According to hybrid DFT (HSE06), FeCm3O6 (Cmc21, #36) has a sizes of the largest moments within atomic spheres (Cm) of 6.42 μB, a sizes of the largest moments within atomic spheres (Fe) of 3.76 μB and a sizes of the largest moments within atomic spheres (O) of 0.18 μB.
At the DFT (r2SCAN) level, GdSb2O4I (P4/mmm, #123) shows a sizes of spin moments (with spin-orbit coupling, Gd) of 6.86 μB.
According to DFT (r2SCAN), HgRb2CsH5 (I4/mcm, #140) has an electron mass (in the ab plane) of 0.68 m_e and an electron mass (along c) of 0.51 m_e.
At the DFT (r2SCAN) level, Pd7As (Fm-3m, #225) shows an interband ε2 (0.5 eV) of 109, an interband ε2 (0.75 eV) of 70, an interband ε2 (1 eV) of 55, an interband ε2 (1.25 eV) of 54, an interband ε2 (1.5 eV) of 40 and an interband ε2 (2 eV) of 27.